## non-crystalline HfAl$_{2}$O$_{5}$, reaction Al-O + HCl → Al-Cl + H-O of one molecule with one Al-O bond, molecule-free reference, representative r(Al–O) = 1.8 Å, attacked Al bonded to 5 O, leaving O to 2 Al and 1 Hf at 101° and 103° to the bond
r2SCAN+rVV10 results
remark: a learned potential made the glass
net Bader charge of the aluminum atom under attack: 2.49 e
Bader effective charge of the departing O atom: -1.54 e